Mg2CdZnO4 (Pm) | PBEsol | E<sub>f</sub>: -2.0 eV atom⁻¹
B2 TiPd (Pm-3m) | PBE | E<sub>f</sub>: -0.5 eV atom⁻¹
SrY2Si2 (P4mm) | RPBE (remark: doubtful: it includes the strain energy of another functional's geometry) | E<sub>f</sub>: -0.3 eV atom⁻¹
trigonal hafnium silicate (No. 164) | r²SCAN | E<sub>f</sub>: -3.1 eV atom⁻¹ [measured: HfSiO4 (hafnon (zircon structure), I41/amd): formation enthalpy = -2050.6 kJ/mol (298 K, drop solution calorimetry)]
Ta3VB4 (Pm) | PBE | E<sub>f</sub>: -0.8 eV atom⁻¹
Zn4CI4 (I4/mmm) | PBE (remark: doubtful: it includes the strain energy of another functional's geometry) | E<sub>f</sub>: 0.4 eV atom⁻¹
AgF2 (P42/mnm) | PBE+D3(BJ) | E<sub>f</sub>: -1.1 eV atom⁻¹ [measured: AgF2 (Pbca): formation enthalpy = -1.24 eV/atom (298 K)]
TiWO5 (Amm2) | r²SCAN | E<sub>f</sub>: -2.6 eV atom⁻¹
KMnAs (P4/nmm) | LDA (remark: doubtful: it includes the strain energy of another functional's geometry) | E<sub>f</sub>: -0.4 eV atom⁻¹
hexagonal In<sub>6</sub>CS (No. 187) | MACE-MPA-0 (machine-learned potential) | E<sub>f</sub>: 0.4 eV atom⁻¹
monoclinic In<sub>2</sub>GaAl<sub>2</sub>N<sub>5</sub> (No. 8) | LDA | E<sub>f</sub>: -0.9 eV atom⁻¹
ScGa2Sb3Te9, sheet | PBEsol | E<sub>f</sub>: -0.3 eV atom⁻¹
hexagonal Pr<sub>3</sub>Co<sub>13</sub>B<sub>2</sub> (No. 191) | PBE | E<sub>f</sub>: -0.1 eV atom⁻¹
monoclinic PtPdTe<sub>4</sub> (No. 10) | PBE (remark: doubtful: it includes the strain energy of another functional's geometry) | E<sub>f</sub>: -0.3 eV atom⁻¹
tetragonal PbTi<sub>2</sub>SnO<sub>6</sub> (No. 123) | PBEsol | E<sub>f</sub>: -2.3 eV atom⁻¹
tetragonal LiLuO<sub>2</sub> (No. 141) | PW91 | E<sub>f</sub>: -3.0 eV atom⁻¹